{"compound": "NaInAs", "space_group": "C2/m", "method": "r²SCAN", "formation energy [eV atom⁻¹]": -0.48}
{"compound": "ZnAg2SiTe4", "space_group": "I-42m, No. 121", "method": "GGA-PBEsol", "formation energy [eV atom⁻¹]": -0.10}
{"compound": "Ga7P6Sb", "space_group": "R3m, No. 160", "method": "PET-OMat-S (machine-learned potential)", "formation energy [eV atom⁻¹]": -0.34}
{"compound": "CsTaF3", "space_group": "P63/mmc", "method": "PET-MAD-S 1.6 (machine-learned potential)", "formation energy [eV atom⁻¹]": -2.35}
{"compound": "TiAu6Zn", "space_group": "P4/mmm", "method": "DFT-LDA", "formation energy [eV atom⁻¹]": -0.15}
{"compound": "PbTi4SiN2", "space_group": "P2/m, No. 10", "method": "WC", "formation energy [eV atom⁻¹]": -1.20}
{"compound": "intermetallic Pt3CoCu6Al2", "space_group": "Cm, No. 8", "method": "optPBE-vdW", "remark": "doubtful: it includes the strain energy of another functional's geometry", "formation energy [eV atom⁻¹]": -0.29}
{"compound": "intermetallic Co2Ag3Ir3", "space_group": "Amm2, No. 38", "method": "SCAN+rVV10", "remark": "doubtful: it includes the strain energy of another functional's geometry", "formation energy [eV atom⁻¹]": 0.35}
{"compound": "Ca2MgZnN (calcium magnesium zinc nitride)", "space_group": "P4/mmm, No. 123", "method": "SOGGA", "formation energy [eV atom⁻¹]": -0.45}
{"compound": "intermetallic Fe3Co3Pd2", "space_group": "Fmmm, No. 69", "method": "HSE", "remark": "doubtful: it includes the strain energy of another functional's geometry", "formation energy [eV atom⁻¹]": -0.19}
{"compound": "MoRe3S4Te4", "space_group": "R3m, No. 160", "method": "MS0", "remark": "doubtful: it includes the strain energy of another functional's geometry", "formation energy [eV atom⁻¹]": -0.38}
{"compound": "Cs2Cu2HfSe4 (cesium copper hafnium selenide)", "space_group": "C2, No. 5", "method": "SCAN+rVV10", "remark": "doubtful: it includes the strain energy of another functional's geometry", "formation energy [eV atom⁻¹]": -0.98}
{"compound": "intermetallic PdAuAl2", "space_group": "P-3m1, No. 164", "method": "HSE", "remark": "doubtful: it includes the strain energy of another functional's geometry", "formation energy [eV atom⁻¹]": -0.57}
{"compound": "InCuSbSe4", "space_group": "Imma, No. 74", "method": "r²SCAN", "formation energy [eV atom⁻¹]": -0.38}
{"compound": "intermetallic LaAg2AlPb", "space_group": "I4_1/amd, No. 141", "method": "N12", "remark": "doubtful: it includes the strain energy of another functional's geometry", "formation energy [eV atom⁻¹]": -0.29}
{"compound": "Pb2Si6C7Ge", "space_group": "R3m", "method": "GGA-PBEsol", "formation energy [eV atom⁻¹]": 0.50}
{"compound": "Nb2SB MAX phase", "method": "PET-OMat-S (machine-learned potential)", "formation energy [eV atom⁻¹]": -0.86}
{"compound": "GaLuH4F2", "space_group": "I4/mmm, No. 139", "method": "GGA-PBEsol", "formation energy [eV atom⁻¹]": -1.08}
{"compound": "CaAuF5 (calcium gold fluoride)", "space_group": "P-1, No. 2", "method": "SevenNet-0 (machine-learned potential)", "formation energy [eV atom⁻¹]": -2.25}
{"compound": "intermetallic MnFe5Co6", "space_group": "Cmmm, No. 65", "method": "GGA-PBEsol", "remark": "doubtful", "formation energy [eV atom⁻¹]": 0.04}
{"compound": "cobalt digermanide", "space_group": "C2/m, No. 12", "method": "GGA-PBEsol", "formation energy [eV atom⁻¹]": -0.21}
{"compound": "VPbO2 (vanadium lead oxide)", "space_group": "R-3m, No. 166", "method": "GGA-PBEsol", "formation energy [eV atom⁻¹]": -1.61}
{"compound": "Fe3IrSi4 (iron iridium silicide)", "space_group": "R3, No. 146", "method": "PET-OMat-S (machine-learned potential)", "formation energy [eV atom⁻¹]": -0.52}
{"compound": "Co4Pd5PtNi2", "space_group": "P1", "system": "P1 order with 40% unlike pairs", "method": "PET-OMat-S (machine-learned potential)", "formation energy [eV atom⁻¹]": 0.04}